Calculated properties

rhodium (Rh) (Fm-3m), free-standing (111) nanofilm (thickness 3.08 nm), 14 layers of atoms, upper face decorated with ordered hydrogen adatoms (8 nm⁻²), J ∥ [10-1], T = 300 K
functional: RPBE on rescaled r²SCAN geometries
remark: not checked against measurements; functionals differ widely on its moments
ballistic conductance per width: 65.7 G₀/nm
ballistic conductance per cross-sectional area: 1.63 ×10¹⁵ S/m²
ratio to the bulk's ballistic conductance per area: 0.723
ratio to the bulk's conductivity (at the same constant relaxation time): 0.529
ratio to the clean film's ballistic conductance (along the same crystal direction): 0.915

NbP (I41md), free-standing 0.67 nm thick (100) film, 4 atomic layers, with 2.6 O atoms/nm² adsorbed in an ordered layer on the top face, 300 K, current along [010]
functional: DFT (r2SCAN)
remark: not checked against measurements; magnetic here, unlike the bulk, perhaps spuriously; functionals differ widely on its moments
ballistic conductance per width: 2.20 G₀/nm
ballistic conductance per cross-sectional area: 0.255 ×10¹⁵ S/m²
ratio to the bulk's ballistic conductance per area: 4.22
ratio to the bulk's conductivity (at the same constant relaxation time): 2.02
share of the ballistic conductance in the majority spin channel: 51 %
ratio to the clean film's ballistic conductance (along the same crystal direction): 0.538

IrAl3 (P6_3/mmc), free-standing (11-20) nanofilm (thickness 1.49 nm), number of atomic layers: 7, T: 300 K, transport axis: [1-100]
functional: RPBE on rescaled r²SCAN geometries
remark: not checked against measurements
ballistic conductance per width (Fermi level shifted by -0.2 eV): 6.06 G₀/nm
ballistic conductance per width (Fermi level shifted by -0.1 eV): 6.75 G₀/nm
ballistic conductance per width (Fermi level shifted by +0.1 eV): 6.58 G₀/nm
ballistic conductance per width (Fermi level shifted by +0.2 eV): 6.30 G₀/nm

molybdenum phosphide (MoP) (P-6m2), free-standing (11-20) nanofilm (thickness 0.65 nm), 4 layers of atoms, upper face decorated with ordered chlorine adatoms (5.6 nm⁻²), J ∥ [1-100], T = 300 K
functional: RPBE on rescaled r²SCAN geometries
remark: not checked against measurements; functionals differ widely on its moments; the adsorbed atoms are so close that they probably repel and overlap
ballistic conductance per width (Fermi level shifted by -0.2 eV): 2.02 G₀/nm
ballistic conductance per width (Fermi level shifted by -0.1 eV): 2.71 G₀/nm
ballistic conductance per width (Fermi level shifted by +0.1 eV): 2.97 G₀/nm
ballistic conductance per width (Fermi level shifted by +0.2 eV): 4.14 G₀/nm

Re (P63/mmc), free-standing 0.45 nm thick (0001) film, 2 atomic layers, 300 K, current along [1-100]
functional: RPBE on rescaled r²SCAN geometries
remark: not checked against measurements
ballistic conductance per width (Fermi level shifted by -0.2 eV): 7.17 G₀/nm
ballistic conductance per width (Fermi level shifted by -0.1 eV): 7.08 G₀/nm
ballistic conductance per width (Fermi level shifted by +0.1 eV): 8.76 G₀/nm
ballistic conductance per width (Fermi level shifted by +0.2 eV): 7.98 G₀/nm

AlCu3 (Pmmn), free-standing (100) nanofilm (thickness 0.42 nm), 2 atomic planes, setting with b longer than a, at 300 K, conduction along [010]
functional: DFT (r2SCAN)
remark: not checked against measurements
ballistic conductance per width (Fermi level shifted by -0.2 eV): 5.31 G₀/nm
ballistic conductance per width (Fermi level shifted by -0.1 eV): 5.88 G₀/nm
ballistic conductance per width (Fermi level shifted by +0.1 eV): 6.62 G₀/nm
ballistic conductance per width (Fermi level shifted by +0.2 eV): 6.63 G₀/nm

tantalum phosphide (TaP) (I4_1md), free-standing (001) nanofilm (thickness 0.57 nm), thickness: 4 atomic layers, termination: asymmetric (Ta on top), top-side adsorbate: ordered Cl at 9 atoms/nm², temperature: 300 K, transport axis: in-plane <100> with the higher conductance
functional: PBEsol + non-self-consistent spin-orbit coupling on rescaled r²SCAN geometries
remark: not checked against measurements
ballistic conductance per width: 5.58 G₀/nm
ballistic conductance per cross-sectional area: 0.763 ×10¹⁵ S/m²
ratio to the bulk's ballistic conductance per area: 21.3
ratio to the bulk's conductivity (at the same constant relaxation time): 18.5

trimolybdenum silicide (Mo3Si) (Pm-3n), free-standing (100) nanofilm (thickness 0.92 nm), slab of 7 atomic layers with two Mo/Si-terminated surfaces, conduction at 300 K along the in-plane <100> axis of higher conductivity
functional: DFT (r2SCAN)
remark: not checked against measurements
ballistic conductance per width (Fermi level shifted by -0.2 eV): 7.53 G₀/nm
ballistic conductance per width (Fermi level shifted by -0.1 eV): 8.19 G₀/nm
ballistic conductance per width (Fermi level shifted by +0.1 eV): 8.73 G₀/nm
ballistic conductance per width (Fermi level shifted by +0.2 eV): 8.34 G₀/nm

TiSi2 (Cmcm), free-standing 1.14 nm thick (110) film, 20 atomic layers, both faces Si-terminated and cut 0.40 Å above the next Si layer, 300 K, current along [1-10]
functional: PBEsol on rescaled r²SCAN geometries
remark: not checked against measurements
ballistic conductance per width (Fermi level shifted by -0.2 eV): 2.95 G₀/nm
ballistic conductance per width (Fermi level shifted by -0.1 eV): 2.74 G₀/nm
ballistic conductance per width (Fermi level shifted by +0.1 eV): 3.97 G₀/nm
ballistic conductance per width (Fermi level shifted by +0.2 eV): 3.45 G₀/nm

AlMo3 (Pm-3n), free-standing (110) nanofilm (thickness 0.61 nm), 7 atomic planes, Mo termination top and bottom, bulk-truncated d_12(Mo–Al) = 0.87 Å, 300 K, I ∥ [001]
functional: DFT (r2SCAN)
remark: not checked against measurements; magnetic here, unlike the bulk, perhaps spuriously; functionals differ widely on its moments
ballistic conductance per width: 5.33 G₀/nm
ballistic conductance per cross-sectional area: 0.674 ×10¹⁵ S/m²
ratio to the bulk's ballistic conductance per area: 1.17
ratio to the bulk's conductivity (at the same constant relaxation time): 1.21
share of the ballistic conductance in the majority spin channel: 54 %

Ru (P63/mmc), free-standing 1.17 nm thick (10-10) film, 10 atomic layers, both faces Ru-terminated and cut 0.78 Å above the next layer, with 8.7 H atoms/nm² adsorbed in an ordered layer on the top face, 300 K, current along [1-210]
functional: RPBE on rescaled r²SCAN geometries
remark: not checked against measurements; functionals differ widely on its moments
ballistic conductance per width: 18.5 G₀/nm
ballistic conductance per cross-sectional area: 1.21 ×10¹⁵ S/m²
ratio to the bulk's ballistic conductance per area: 0.842
ratio to the bulk's conductivity (at the same constant relaxation time): 0.587
share of the ballistic conductance in the majority spin channel: 51 %
ratio to the clean film's ballistic conductance (along the same crystal direction): 0.903

zirconium disilicide (ZrSi2) (Cmcm), free-standing (010) nanofilm (thickness 0.99 nm), 6 atomic planes, Si termination top and bottom, bulk-truncated d_12(Si–Zr) = 2.14 Å, 300 K, I ∥ [100]
functional: DFT (r2SCAN)
remark: not checked against measurements
ballistic conductance per width: 11.4 G₀/nm
ballistic conductance per cross-sectional area: 0.892 ×10¹⁵ S/m²
ratio to the bulk's ballistic conductance per area: 2.69
ratio to the bulk's conductivity (at the same constant relaxation time): 1.71

Os (P63/mmc), free-standing 1.08 nm thick (0001) film, 5 atomic layers, with 7.7 F atoms/nm² adsorbed in an ordered layer on the top face, 300 K, current along [1-100]
functional: RPBE on rescaled r²SCAN geometries
remark: not checked against measurements
ballistic conductance per width (Fermi level shifted by -0.2 eV): 16.6 G₀/nm
ballistic conductance per width (Fermi level shifted by -0.1 eV): 17.3 G₀/nm
ballistic conductance per width (Fermi level shifted by +0.1 eV): 18.3 G₀/nm
ballistic conductance per width (Fermi level shifted by +0.2 eV): 18.8 G₀/nm

WC (P-6m2), free-standing 3.06 nm thick (11-20) film, 21 atomic layers, 300 K, current along [0001]
functional: PBEsol on rescaled r²SCAN geometries
remark: not checked against measurements; functionals differ widely on its moments
ballistic conductance per width: 12.2 G₀/nm
ballistic conductance per cross-sectional area: 0.310 ×10¹⁵ S/m²
ratio to the bulk's ballistic conductance per area: 1.26
ratio to the bulk's conductivity (at the same constant relaxation time): 0.912

platinum dialuminide (PtAl2) (Fm-3m), free-standing (100) nanofilm (thickness 1.67 nm), 11 atomic layers, Al-terminated on both sides, T = 300 K, transport along [011]
functional: PBEsol on rescaled r²SCAN geometries
remark: not checked against measurements
ballistic conductance per width (Fermi level shifted by -0.2 eV): 16.3 G₀/nm
ballistic conductance per width (Fermi level shifted by -0.1 eV): 16.2 G₀/nm
ballistic conductance per width (Fermi level shifted by +0.1 eV): 16.1 G₀/nm
ballistic conductance per width (Fermi level shifted by +0.2 eV): 16.4 G₀/nm

Al3Cu2 (P-3m1), free-standing (11-20) nanofilm (thickness 0.61 nm), number of atomic layers: 3, T: 300 K, transport axis: [0001]
functional: PBEsol on rescaled r²SCAN geometries
remark: not checked against measurements
ballistic conductance per width: 4.44 G₀/nm
ballistic conductance per cross-sectional area: 0.559 ×10¹⁵ S/m²
ratio to the bulk's ballistic conductance per area: 0.977
ratio to the bulk's conductivity (at the same constant relaxation time): 0.866